Calculated properties

[r²SCANh, of the electrons alone, at long wavelengths] hexagonal La2O3 in P-3m1, #164: birefringence = 0.029, refractive index = 2.059 [observed: refractive index 1.89 (at 2000 nm)]
[r²SCAN0, of the electrons alone, at long wavelengths] ZnAl10O16 in R3m, #160: birefringence = 0.013, refractive index = 1.698
[r²SCAN, of the electrons alone, at long wavelengths] CsLaZnTe3 in Cmcm, #63: birefringence = 0.381, refractive index = 2.416
[r²SCANh, of the electrons alone, at long wavelengths] HgZn3S4 in Pmn21, #31: birefringence = 0.036, refractive index = 2.384
[r²SCAN, of the electrons alone, at long wavelengths] Zn2GeSe4 in I-4, #82: birefringence = 0.016, refractive index = 2.681
[r²SCAN, of the electrons alone, at long wavelengths] cubic double perovskite Sr2AlTaO6: birefringence = 0.000, refractive index = 2.004
[r²SCAN, of the electrons alone, at long wavelengths] In7AlAs8 in F-43m, #216: birefringence = 0.000, refractive index = 3.460
[r²SCAN0, of the electrons alone, at long wavelengths] K2NiF4-type Ca2GeO4: birefringence = 0.014, refractive index = 1.829
[r²SCANh, of the electrons alone, at long wavelengths] ZnAlON in Pmc21: birefringence = 0.068, refractive index = 1.999
[r²SCAN, of the electrons alone, at long wavelengths] YInSe3 in Pnma, #62: birefringence = 0.112, refractive index = 3.149
[r²SCANh, of the electrons alone, at long wavelengths] Be2Ge2AsP3 in C2, #5: birefringence = 0.035, refractive index = 3.071
[r²SCAN, of the electrons alone, at long wavelengths] ZnTe in F-43m: birefringence = 0.000, refractive index = 2.801 [observed: refractive index 2.98 (visible)]